DFT results

Task: estimate the LDA result for AlYN2 in R-3m (remark: doubtful: the gap is so narrow that the bands may be inverted).
Answer: harmonic average of the effective mass of holes over crystal directions 0.392 mₑ

Task: estimate the GFN1-xTB (tight binding) result for ordered W0.5Mo0.5S2 in Pm (+2.25% biaxial strain in the (001) plane, other dimensions held).
Answer: harmonic average of the effective mass of holes over crystal directions 0.749 mₑ, strain energy 11.40 meV/atom and mean biaxial stress (tension positive) 4.531 GPa

Task: estimate the r2SCAN result for SrMgO4 in I422.
Answer: harmonic average of the effective mass of holes over crystal directions 1.418 mₑ

Task: estimate the PBEsol result for silica (SiO2) in P6222 (-1.2% biaxial strain in the (0001) plane) (remark: doubtful).
Answer: harmonic average of the effective mass of holes over crystal directions 2.309 mₑ

Q: What does PBE+D3(BJ) give for ordered AlTe0.25Se0.25S0.5 in P3m1?
A: The harmonic average of the effective mass of holes over crystal directions is 0.303 mₑ.

Q: What does PBEsol give for ordered GaP0.2As0.8 in Cm?
A: The harmonic average of the effective mass of holes over crystal directions is 0.116 mₑ.

Q: What does PBEsol give for a sheet of InS (+3.2% uniaxial strain in its plane, at right angles to a shortest lattice vector, other dimensions held) (remark: doubtful)?
A: The harmonic average of the effective mass of holes over crystal directions is 3.539 mₑ.

Task: estimate the PBEsol result for ordered Sc0.125Al0.875N in Cm (+3% shear strain between [100] and [001]) (remark: doubtful).
Answer: harmonic average of the effective mass of holes over crystal directions 0.792 mₑ

Task: estimate the PBEsol result for GeSi2N4 in Imma.
Answer: harmonic average of the effective mass of holes over crystal directions 0.687 mₑ

Task: estimate the PBEsol result for zinc-blende GaAs in F-43m (-1% biaxial strain in the (110) plane).
Answer: harmonic average of the effective mass of holes over crystal directions 0.084 mₑ, strain energy 2.357 meV/atom and mean biaxial stress (tension positive) -1.553 GPa
In experiments on unstrained GaAs (F-43m), the hole mass is 0.45 m_e (300 K).

Q: What does r2SCAN give for rhombohedral BiFeO3 in R3c (+2.25% biaxial strain in the (0001) plane)?
A: The harmonic average of the effective mass of holes over crystal directions is 1.455 mₑ, the largest local magnetic moment (spin contribution) is 3.965 Bohr magnetons and the mean biaxial stress (tension positive) is 6.631 GPa.
Measurements on unstrained BiFeO3 (R3c) find an ordered moment of 3.8 μB (for Fe, approximate).

Q: What does PBE+D3(BJ) give for B4N3P in P-6m2?
A: The harmonic average of the effective mass of holes over crystal directions is 0.072 mₑ, the G_VRH is 63.73 GPa, the Young's modulus (Voigt–Reuss–Hill average) is 159.2 GPa, the c11 is 614.4 GPa and the c12 is 209.0 GPa.